Calculated properties

Crystal	Space group	System	Functional	Remark	Energy of sulfur adsorption with the Heyd–Scuseria–Ernzerhof (HSE06) functional [eV]
Al<sub>5</sub>As<sub>3</sub>S<sub>3</sub>(010) surface	Pmm2	-	the study of adsorption in HSE06 (starting from r2SCAN's structures)	-	0.00
MgCuGa(001) surface	Amm2	-	the study of adsorption in HSE06 (starting from r2SCAN's structures)	on one of two sides that nearly tie	-1.664
CaIr<sub>2</sub>B<sub>2</sub>(111) surface	Fddd	slab: large	the study of adsorption in HSE06 (starting from r2SCAN's structures)	-	-2.27
Pt<sub>2</sub>Ag(203) surface	Pnma	-	the study of adsorption in HSE06 (starting from r2SCAN's structures)	-	-1.846